First-principles data

Within r²SCAN, the tetragonal Sr2FeO4 (001) surface (I4/mmm) is found to have a surface formation energy of 0.65 J/m2.

Within r²SCAN, V_N⁰ in orthorhombic ScTi5N3 (Pmn2_1) is found to have a M_tot(with vacancy) − M_tot(pristine) of 0.00 μ_B.

Within r2SCAN+rVV10, rhombohedral Pb21CoV7O32(PO4)6 (R3) is found to have a total magnetic moment per atom of 0.00 μB per atom.

LiTiV2F15 (R3c) was studied in r2SCAN+U+rVV10, where its bulk modulus equals 21 GPa.

Within HSE, tetragonal Mg2NiO3 (P4/mmm) is found to have a computed Eg^dir of 5.05 eV, a ρ_calc of 4.68 g/cm^3 and an energy relative to the most stable decomposition products of 4 meV per atom.

triclinic GdIn17As6Se36 (P1) was studied in r2SCAN+rVV10, where its modulus of rigidity (G) equals 11 GPa and its Young's modulus (Y) equals 29 GPa.

HgBrCl (Pnma) was studied in r2SCAN+rVV10, where its bulk modulus equals 16 GPa.

Nb4C5 (Pm) was studied in r²SCAN, where its volume equals 11.3 Å3/atom.